| Crystal | Symmetry | Case | Functional | Remark | Result |
|---|---|---|---|---|---|
| amorphous InGaZnO4 of low density (5.53 g/cm³) | - | O atom (bonded to 1 In, 1 Ga and 1 Zn; 2.88 Å from the defect) at an O vacancy holding two H (charge +2; as one H on metal and a hydroxyl; the missing O was bonded to 1 In and 2 Ga; nearest metals Ga at 1.7 Å, In at 2.2 Å, Ga at 2.5 Å, Zn at 3.0 Å and Ga at 3.5 Å) | LAK on r2SCAN geometries | such values missed their lab check; a learned potential made the glass | ¹⁷O NMR quadrupolar coupling parameter C_Q -4.20 MHz |
| tetragonal ordered Ge0.25Si0.75 | P-4m2 | S-for-Ge substitution, an ordered alloy | DD-RSH-CAM | a further charge may be stable; this method missed its lab check | most positive stable charge state 2 e; minimum stable charge state 0.00 e |
| cyclo-C(CH2CH3)(SiI)CHCHCHCH adsorbed on the Ni/Si-terminated NiSi(111) surface | - | - | r2SCAN+rVV10//rev-vdW-DF2 | the same calculation in rev-vdW-DF2 missed its lab check | E_form using CH4, SiH4, HI and H2 gases as references 4.82 eV |
| OH-terminated α-cristobalite SiO2(101) bearing 4.9 single Si–OH groups per square nanometer | - | Sn atom (in C6H18N3Sn; bonded to 3 N, and to O of the surface) of the adsorbed product of the step O-H* + Sn(NMe2)4 → O-Sn(NMe2)3* + HNMe2, coverage 0.61 per nm² | r2SCAN on r2SCAN+rVV10 geometries | the product may have lower forms | ground-state q_Bader(Sn) 2.17 e; Bader charge on Sn in the core-hole state, including the charge of the hole 2.40 e; increase in the adsorbate's Bader electron population with the core hole (an overestimate of the charge transfer) 0.19 |
| bimolecular gas-phase abstraction step H + SiH2I2 → SiH2I + HI | - | - | PW6B95-D3(BJ)//ωB97X-D3(BJ) | the same calculation in ωB97M-V missed its lab check on activation energies | 298 K activation enthalpy for the doublet channel measured from the separated-reactant asymptote 6.8 kJ/mol |
| polar orthorhombic (Pca21) ZrO2 with Er on 6.25% of the cation sites and compensating vacancies on 1.56% of the O sites | - | (001) film at -2% biaxial strain, one quasi-random Zr30Er2O63 cell | r2SCAN+rVV10 | - | volume per cation 33.32 Å3; ⟨δ_polar⟩ of the anions from fluorite sites 0.284 Å; (σ_xx + σ_yy)/2 with z along the plane normal, tensile positive -9.4 GPa |
| monoclinic ZrO2, space group P21/c, with Ga on 6.25% and Nb on 6.25% of cation sites | - | stress-free, one quasi-random Zr28Ga2Nb2O64 cell | LDA | not checked against measurements | computed E_gap (counting any defect levels) 3.1 eV |
| otherwise H-covered Si(001)-2×1 with rebonded SB steps | - | reaction Ge2H6(g) → GeH3* + GeH3* (dissociative adsorption) at the two atoms of the upper terrace's last dimer (bare Si and bare Si), 4.73 nm² cell | r2SCAN+rVV10 | - | distance between Ge and Si at the transition state, the shorter of two bonds the reaction forms 2.76 Å; TS bond distance Ge-Si, longer of the two bonds formed in the reaction 3.06 Å; R(Ge-Ge) in the transition-state geometry, bond broken 2.56 Å; lower bound on ν‡ (imaginary mode, absolute value) 192 cm-1 |